formula, case, functional, remark, result
"crystalline Ni/a-ZrO₂ interface, with 7 O/nm² at the interface", -, r2SCAN with HSE06 band edges, a learned potential made the glass; doubtful, E_F − E_v at the interface 2.03 eV
ZnO(0001̄) covered by TiAl₂, -, DFT-r2SCAN, -, interface energy per unit area -3.11 J/m²
ZnO(101̄0) [P6₃mc] with a 4H SiC(112̄0) overlayer, -, r2SCAN+rVV10, -, interface separation energy 2.65 J/m²; d_min (film–substrate) 1.68 Å; interface dipole (ID) 1.08 eV
Ba₃As₂O₈(0001) [R3̄m] with a TiSi₂(010) [Fddd] overlayer, -, r2SCAN+rVV10, this method failed a lab check: work of separation, interface separation energy 0.54 J/m²
"AgInS₂(110) [I4̄2d] with an AgInSe₂(110) [I4̄2d] overlayer, lattice match 2", -, r2SCAN+rVV10, -, interface separation work (W_sep) 1.01 J/m²; closest approach of atoms across the junction 2.48 Å; interfacial dipole step Δ_dip 0.04 eV
H as an interstitial at the interface of Al(001) on Ge(001), 1.55×10¹⁴ per cm², DFT-r2SCAN, an idealized interface; this method failed its lab check, "electron SBH 0.14 eV; Schottky barrier height to p-type material, φ_Bp 0.21 eV"
P21/c La2SiO5(010) on F-43m BAs(110), -, r2SCAN+rVV10 with HSE06 band edges, -, valence-band offset (La₂SiO₅ minus BAs) -2.84 eV; conduction-band offset (La₂SiO₅ minus BAs) 1.65 eV
amorphous Y0.6Be0.4O1.11N0.12 on 4H-SiC, -, dielectric-dependent PBE0, a learned potential made the glass, "theoretical E_g,ins 5.123 eV"